HSE06 ΔSCF on r2SCAN+rVV10 geometries gives an N atom (in a molecule with no bond to the surface; bonded to 2 N; accepting an H bond from O) of intact adsorbed benzotriazole on hydroxylated α-Al2O3(0001) (15.3 bridging OH/nm²) (adsorbed at an areal density of 0.73/nm²) (remark: not checked against measurements) a core-level N 1s binding-energy shift (relative to N bonded to 2 N in gaseous benzotriazole) of -1.26 eV.
r2SCAN ΔSCF on r2SCAN+rVV10 geometries gives an N atom (bonded to 2 C and Hf, and to Hf of the surface; one of 2 alike) of intact adsorbed Hf(NMe2)4 on fluorinated monoclinic HfO2(001) with 7.6 × 10¹⁴ bridging F atoms/cm² (adsorbed at an areal density of 0.95/nm²) (remark: not checked against measurements; one of several forms of this termination; the surface is metastable, as it has a lower form) a core-level shift (CLS) of N 1s referenced to the N atom with 2 C and one Hf as nearest neighbors in an isolated Hf(NMe2)4 molecule of 0.61 eV, a N 1s binding-energy shift excluding final-state relaxation (reference: N bonded to 2 C and Hf in the gas-phase Hf(NMe2)4 precursor) of 1.67 eV and a final-state contribution to the N 1s binding energy shift relative to N bonded to 2 C and Hf in gas-phase Hf(NMe2)4 of -1.06 eV.
r2SCAN ΔSCF gives the F-N pair (F_O–N_O) in cubic Y2O3 (Ia-3, cubic) (charge 0, atom: N with 4 Y at 2.20 to 2.27 Å, part of the defect) (remark: such values missed their lab check) a ΔE_B(N 1s) relative to N_O (q = -1) of 0.40 eV, an initial-state N 1s binding-energy shift with respect to the N_O defect with charge -1 of 0.39 eV and a final-state contribution to the N 1s core-level shift relative to N on the O site in charge state -1 of 0.01 eV.
r2SCAN ΔSCF on r2SCAN+rVV10 geometries predicts that an N atom (bonded to 2 C and Hf; N-C 1.45 to 1.46 Å, N-Hf 2.09 Å) of intact adsorbed HfCp(NMe2)3 on amorphous SiO2 bearing 4.1 fluorine atoms per square nanometer (adsorbed at an areal density of 0.69/nm²) (remark: not checked against measurements; one small patch, and a learned potential made the glass; the surface is metastable, as it has a lower form) has a core-level N 1s binding-energy shift relative to N bonded to 2 C and Hf in gaseous HfCp(NMe2)3, a mean over 3 such atoms of 0.43 eV, an initial state contribution to the N 1s XPS shift relative to N bonded to 2 C and Hf in HfCp(NMe2)3 vapour, mean of 3 such atoms of 0.97 eV and a ΔBE_FS(N 1s) vs. N bonded to 2 C and Hf in gas-phase CpHf(NMe2)3, averaged over 3 such atoms of -0.54 eV.
r2SCAN ΔSCF on r2SCAN+rVV10 geometries gives an N atom (in C6H18N3Sn; bonded to 2 C and Sn; one of 3 alike) of the adsorbed product of the step O-H* + Sn(NMe2)4 → O-Sn(NMe2)3* + HNMe2 on Si(100)-2×1 surface saturated with H–Si–Si–OH dimers, all oriented the same way within a row (adsorbed at an areal density of 0.85/nm²) (remark: not checked against measurements; the surface is metastable, as it has a lower form; the product may have lower forms) a N 1s BE shift vs. N bonded to 2 C and Sn in Sn(NMe2)4(g) of -0.14 eV, a N 1s core-level shift in the initial-state approximation, referenced to N bonded to 2 C and Sn in gaseous tetrakis(dimethylamino)tin of 0.92 eV and a final-state contribution to the N 1s core-level shift vs. N bonded to 2 C and Sn in gas-phase Sn(NMe2)4 of -1.06 eV.
HSE06 ΔSCF on r2SCAN+rVV10 geometries predicts that an N atom (in C11H24HfN3; bonded to H, 2 C and Hf; donating an H bond to O) of reacted HfCp(NMe2)3 (turned into C11H24HfN3 (with H from the slab, on O)) on surface-hydroxylated m-ZrO2(-111) (4.5 OH_br/nm²) (adsorbed at an areal density of 0.75/nm²) (remark: not checked against measurements; other products may be lower) has a core-level N 1s binding-energy shift relative to N bonded to 2 C and Hf in gaseous HfCp(NMe2)3, a mean over 3 such atoms of 1.11 eV.
PBEsol ΔSCF on r2SCAN+rVV10 geometries predicts that an N atom (in a molecule with no bond to the surface; bonded to C and W; one of 2 alike) of intact adsorbed W(NtBu)2(NMe2)2 on β-Si3N4(0001) with 6.0 NH2 and 6.0 NH per nm² (coverage 0.67 per nm²) (remark: not checked against measurements) has a core-level N 1s binding-energy shift (relative to N bonded to C and W in gaseous W(NtBu)2(NMe2)2) of -0.77 eV.
r2SCAN ΔSCF predicts that the Al-N pair (Al_B–N_B) in h-BN (at the measured lattice, charge 0, atom: N with 2 B at 1.40 to 1.41 Å and 1 Al at 1.75 Å, 1.7 Å from the defect) (remark: such values missed their lab check) has a N 1s binding energy shift with respect to the pristine bulk of -1.28 eV, a N 1s BE shift due to initial-state effects, relative to the perfect lattice of -1.26 eV and a final-state contribution to the N 1s core-level shift relative to the perfect crystal of -0.02 eV.
RPBE ΔSCF on r2SCAN+rVV10 geometries gives an N atom (in C2H6N; bonded to 2 C, and to 2 Rh of the surface) of reacted Ta(NMe2)5 (split into C8H24N4Ta (on Rh) and C2H6N (on Rh)) on pristine rhodium (111) substrate (adsorbed at an areal density of 1.01/nm²) (remark: not checked against measurements; other products may be lower) a core-level N 1s binding-energy shift (relative to N bonded to 2 C and Ta in gaseous Ta(NMe2)5, a mean over 5 such atoms, after adding the adsorbate-free surface's work function) of 0.64 eV.
PBEsol ΔSCF on HSE06 geometries predicts that an N atom (bonded to 4 Ga at 1.93 to 1.95 Å; 3.1 Å from the defect's centre; 1.4 Å into the GaN from the interface at the Ga face (0001) of GaN) at an N vacancy (charge +1; 3.9 Å into the GaN from the interface at the Ga face (0001) of GaN) in a stack of GaN with SiO2 films on its polar faces (remark: atoms' shifts narrowly missed their lab check; one small model of the interface) has a N 1s chemical shift relative to the same atom in the absence of the defect of 0.36 eV, an initial-state term of ΔE_B(N 1s) relative to the same atom in the defect-free model of 0.51 eV and a final-state contribution to the N 1s core-level shift relative to the same atom without the defect of -0.15 eV.
r2SCAN ΔSCF on r2SCAN+rVV10 geometries predicts that an N atom (bonded to 2 C and Hf; accepting an H bond from O; one of 3 alike) of intact adsorbed Hf(NMe2)4 on MgO(111) (hydroxylated, bridging OH: 13.1 nm⁻²) (adsorbed at an areal density of 1.09/nm²) (remark: not checked against measurements) has a core-level shift (CLS) of N 1s referenced to the N atom with 2 C and one Hf as nearest neighbors in an isolated Hf(NMe2)4 molecule of -1.84 eV, a N 1s binding-energy shift excluding final-state relaxation (reference: N bonded to 2 C and Hf in the gas-phase Hf(NMe2)4 precursor) of -1.07 eV and a final-state contribution to the N 1s binding energy shift relative to N bonded to 2 C and Hf in gas-phase Hf(NMe2)4 of -0.77 eV.
r2SCAN ΔSCF on r2SCAN+rVV10 geometries predicts that an N atom (in H3N2; bonded to 2 H and N; accepting an H bond from O, donating an H bond to O) of the adsorbed product of the step OH* + N2H4 → NHNH2* + H2O on hydroxyl-covered β-Ga2O3(010) slab with 5.8 terminal and 5.8 bridging OH per nm² of surface (adsorbed at an areal density of 0.73/nm²) (remark: not checked against measurements; the product may have lower forms) has a N 1s binding energy shift relative to N bonded to 2 H and N in gas-phase N2H4 of -1.25 eV, an initial-state contribution to the N 1s core-level shift relative to N bonded to 2 H and N in gas-phase N2H4 of 0.47 eV and a N 1s BE shift due to final-state effects (ref. N bound to 2 H and N in N2H4 vapour) of -1.72 eV.
PBEsol ΔSCF on r2SCAN+rVV10 geometries predicts that an N atom (in C5H14NOSn; bonded to 2 C and Sn, and to Ga of the surface) of the adsorbed product of the step O-Sn(iPr)(NMe2)2* + H2O → O-Sn(iPr)(NMe2)(OH)* + HNMe2 (earlier: Sn(iPr)(NMe2)3 binds at O-H and loses NMe2 as HNMe2) on amorphous InGaZnO4 with 6.9 OH per nm² (coverage 0.86 per nm²) (remark: not checked against measurements; one small patch, and a learned potential made the glass; the surface is metastable, as it has a lower form; the product may have lower forms) has a core-level N 1s binding-energy shift (relative to N bonded to 2 C and Sn in gaseous Sn(iPr)(NMe2)3) of 0.54 eV.
PBEsol ΔSCF on r2SCAN+rVV10 geometries gives an N atom (bonded to 2 C and Si) of intact adsorbed SiMe2(NMe2)2 on bare GaAs(110) (coverage 0.74 per nm²) (remark: not checked against measurements) a N 1s XPS chemical shift vs. N bonded to 2 C and one Si in gas-phase BDMADMS of 0.12 eV.
PBEsol ΔSCF on r2SCAN+rVV10 geometries predicts that an N atom (bonded to 2 C and Ta, and to Si of the surface) of intact adsorbed Ta(NMe2)5 on bare NiSi(010), in the setting Pnma, whose b is the shortest axis (coverage 0.44 per nm²) (remark: not checked against measurements; the thin slab distorts; the surface is metastable, as it has a lower form; at best metastable, as a reacted form is lower) has a core-level N 1s binding-energy shift (relative to N bonded to 2 C and Ta in gaseous Ta(NMe2)5, a mean over 5 such atoms, after adding the adsorbate-free surface's work function) of 1.74 eV.
HSE06 ΔSCF on r2SCAN geometries gives La on Zr's site next to N on O's site in HfZrO4 (Pc) (polar orthorhombic phase, Hf and Zr in alternate (001) planes, charge 0, on the O site with 2 Zr at 2.04 to 2.16 Å and 1 Hf at 2.13 Å, atom: N with 1 O at 1.54 Å, 2 Zr at 2.12 to 2.82 Å, 1 Hf at 2.14 Å and 1 La at 2.44 Å, part of the defect) (remark: such values missed their lab check) a ΔE_B(N 1s) relative to N_O (q = -1) of 2.81 eV.
PBEsol ΔSCF on HSE06 geometries gives an N atom (bonded to 1 Al at 1.90 Å and 3 Ga at 1.94 to 1.98 Å; 3.2 Å from the defect's centre; 6.0 Å into the Al0.25Ga0.75N from the interface at the Ga face (0001) of GaN) at an N vacancy (charge +1; 6.1 Å into the Al0.25Ga0.75N from the interface at the Ga face (0001) of GaN) in a stack of Al0.25Ga0.75N/GaN(0001) with the Al0.25Ga0.75N coherently strained to the substrate (remark: atoms' shifts narrowly missed their lab check; one small model of the interface; the alloy is an ordered stand-in) a N 1s chemical shift relative to the same atom in the absence of the defect of 0.36 eV, an initial-state term of ΔE_B(N 1s) relative to the same atom in the defect-free model of 0.48 eV and a final-state contribution to the N 1s core-level shift relative to the same atom without the defect of -0.12 eV.
HSE06 ΔSCF on r2SCAN+rVV10 geometries gives an N atom (in C6H19N3OTa; bonded to 2 C and Ta) of the adsorbed product of the step O-Ta(NMe2)4* + H2O → O-Ta(NMe2)3(OH)* + HNMe2 (earlier: Ta(NMe2)5 binds at O-H and loses NMe2 as HNMe2) on hydroxylated (0001) surface of hexagonal La2O3 with 10.0 OH groups per nm² (adsorbed at an areal density of 0.83/nm²) (remark: not checked against measurements; one of several forms of this termination; the surface is metastable, as it has a lower form; the product may have lower forms; a little less sure, as it converged slowly) a nitrogen 1s core-level binding-energy shift relative to N bonded to 2 C and Ta in gaseous Ta[N(CH3)2]5, mean of 5 atoms of this kind of -2.03 eV.
HSE06 ΔSCF on r2SCAN geometries gives In on Ga's site next to interstitial Li in wurtzite GaN (P63mc) (charge +1, atom: N with 1 Li at 1.89 Å, 3 Ga at 1.97 to 1.99 Å and 1 In at 2.12 Å, 1.9 Å from the defect) (remark: such values missed their lab check) a N 1s binding energy shift with respect to the pristine bulk of 0.43 eV.
PBEsol ΔSCF on r2SCAN+rVV10 geometries predicts that an N atom (bonded to 2 C and Si) of intact adsorbed SiH3(NEt2) on Ru(0001) fully covered with fcc-site H (adsorbed at an areal density of 0.99/nm²) (remark: not checked against measurements) has a core-level N 1s binding-energy shift (relative to N bonded to 2 C and Si in gaseous SiH3(NEt2), after adding the adsorbate-free surface's work function) of -0.76 eV.
HSE06 ΔSCF predicts that an N atom (bonded to 1 H at 1.01 Å and 2 Si at 1.72 to 1.73 Å; bonded to the added H; 0.4 Å into the amorphous Si3N4 from the interface) at interstitial H (charge 0; spin moment 1 μB; 0.3 Å into the Si from the interface) in a stack of Si3N4 on Si(001) (remark: atoms' shifts narrowly missed their lab check; one small model of the interface; the mean of any spin-split line; the H stays a proton, with its electrons on the stack's own atoms) has a N 1s core-electron binding energy shift (ΔCEBE), zeroed at the interior average of the amorphous Si3N4 film without the defect of -0.21 eV.
PBEsol ΔSCF on r2SCAN+rVV10 geometries gives an N atom (bonded to 2 C and Si, and to Ta of the surface; one of 2 alike) of intact adsorbed SiH2(NEt2)2 on clean cubic TaN(100) in a distorted geometry (adsorbed at an areal density of 0.65/nm²) (remark: not checked against measurements; the thin slab distorts; the surface is metastable, as it has a lower form; the slab is probably too thin, so it may be 0.4 eV off; the hole is probably overscreened in this small cell) a core-level N 1s binding-energy shift (relative to N bonded to 2 C and Si in gaseous SiH2(NEt2)2, after adding the adsorbate-free surface's work function) of -0.29 eV.
RPBE ΔSCF on r2SCAN+rVV10 geometries predicts that an N atom (in C8H24N4Ta; bonded to 2 C and Ta) of the adsorbed product of the step Ta(NMe2)5 → Ta(NMe2)4* + NMe2* on pristine molybdenum (110) substrate (adsorbed at an areal density of 0.89/nm²) (remark: not checked against measurements; the product may have lower forms; the hole is probably overscreened in this small cell; a charge-transfer final state, so the main line may lie higher) has a core-level N 1s binding-energy shift (relative to N bonded to 2 C and Ta in gaseous Ta(NMe2)5, a mean over 5 such atoms, after adding the adsorbate-free surface's work function) of 0.20 eV.